Computed values

WC run on K4CdBi2 (space group R-3m) finished: hole mass (harmonic mean over directions) = 1.214 m_e
WC run on ScSbO4 (space group P2_1/c) finished: hole mass (harmonic mean over directions) = 1.907 m_e
GFN1-xTB (tight binding) run on AlB3N3P (space group Cm) (remark: doubtful) finished: hole mass (harmonic mean over directions) = 0.499 m_e
r²SCAN+D3(BJ)-ATM run on K2LaYTe4 (space group P2/m) finished: hole mass (harmonic mean over directions) = 0.437 m_e, highest zone-centre vibration of the computed cell = 169.5 cm⁻¹
PBEsol run on ordered ZnSe0.5Te0.5 (space group I-42d) finished: hole mass (harmonic mean over directions) = 0.220 m_e, shear modulus (Hill average) = 26.16 GPa, Young's modulus (Hill average) = 68.11 GPa, energy relative to the P3m1 structure = -20.86 meV/atom, Poisson's ratio (Hill average) = 0.302
WC run on Ca2SnTe3 (space group P-3m1) finished: hole mass (harmonic mean over directions) = 0.339 m_e
r²SCAN+D3(BJ) run on CdIn2SiO6 (space group R3) (remark: doubtful) finished: hole mass (harmonic mean over directions) = 1.577 m_e
PBEsol run on InB3N4 (space group P-4m2) (remark: doubtful) finished: hole mass (harmonic mean over directions) = 0.726 m_e